O vacancy with added H near the interface of Al2O3 on In0.5Ga0.5As(001) terminated by As, 1.8 Å into amorphous Al2O3 from interface 1, the upper As-terminated In0.5Ga0.5As(001) face against Al2O3 by HISS (remark: one site in one model; one charge is only metastable; the glass itself may hold the carrier; the same calculation in HSE06 missed its lab check) → energy of the +1/0 transition level relative to the valence-band edge of In0.5Ga0.5As 0.85 eV